Calculated properties

amorphous InGaZnO4, Zn atom (neighbours O at 1.92, 1.92, 2.09 and 2.32 Å; nearest metal Zn at 2.83 Å; 2.21 Å from the defect) at an O vacancy (charge +1; the missing O was bonded to 1 In, 1 Ga and 2 Zn; nearest metals Ga at 1.9 Å, Zn at 2.2 Å, Zn at 2.3 Å, In at 2.4 Å and Zn at 3.3 Å); r²SCAN (remark: not checked against measurements; a learned potential made the glass; it may ionize in a larger cell; the isotropic part lacks core polarization; this form is never the stable one in HSE06); isotropic ⁶⁷Zn hyperfine coupling 29.3 MHz; principal ⁶⁷Zn hyperfine value (smallest in size) 23.8 MHz; principal ⁶⁷Zn hyperfine value (middle in size) 27.8 MHz; principal ⁶⁷Zn hyperfine value (largest in size) 36.1 MHz
amorphous Ga-Zn-O with Ga:Zn = 1:5, Zn atom (neighbours O at 1.93, 1.94 and 2.04 Å; nearest metal Zn at 2.71 Å; 1.97 Å from the defect) at an O vacancy (charge +1; the missing O was bonded to 4 Zn; nearest metals Zn at 1.8 Å, Zn at 2.0 Å, Zn at 2.2 Å, Zn at 2.7 Å and Zn at 3.6 Å); HSE06 on r2SCAN geometries (remark: not checked against measurements; a learned potential made the glass; the isotropic part lacks core polarization; this form is never the stable one in HSE06); isotropic ⁶⁷Zn hyperfine coupling 192 MHz; principal ⁶⁷Zn hyperfine value (smallest in size) 181 MHz; principal ⁶⁷Zn hyperfine value (middle in size) 184 MHz; principal ⁶⁷Zn hyperfine value (largest in size) 212 MHz
amorphous In-Ga-Zn-O (In:Ga:Zn = 1:3:6), Zn atom (neighbours O at 1.92, 1.93, 2.13 and 2.18 Å; nearest metal Zn at 2.86 Å; 2.14 Å from the defect) at an O vacancy (charge +1; the missing O was bonded to 1 Ga and 3 Zn; nearest metals Ga at 1.8 Å, Zn at 1.9 Å, Zn at 2.1 Å, Zn at 2.6 Å and Ga at 3.1 Å); HSE06 on r2SCAN geometries (remark: not checked against measurements; a learned potential made the glass; the isotropic part lacks core polarization; this form is never the stable one in HSE06); isotropic ⁶⁷Zn hyperfine coupling 35.5 MHz; principal ⁶⁷Zn hyperfine value (smallest in size) 33.5 MHz; principal ⁶⁷Zn hyperfine value (middle in size) 33.7 MHz; principal ⁶⁷Zn hyperfine value (largest in size) 39.5 MHz
amorphous Ga-Zn-O with Ga:Zn = 1:1, metal with the most spin at interstitial H (charge 0; with a neutral H atom or a hole on O); LAK on r2SCAN geometries (remark: a learned potential made the glass; the isotropic part lacks core polarization; such forms are almost never the stable ones; some sites aren't minima in HSE06; some sites ionize in HSE06); isotropic ⁶⁷Zn hyperfine coupling (mean over 8 sites where that is Zn) -26.0 MHz; isotropic ⁶⁷Zn hyperfine coupling (lowest of 8 sites where that is Zn) -57.0 MHz; isotropic ⁶⁷Zn hyperfine coupling (highest of 8 sites where that is Zn) 29.0 MHz; scatter (1σ) of the isotropic ⁶⁷Zn hyperfine coupling (over 8 sites where that is Zn) 28 MHz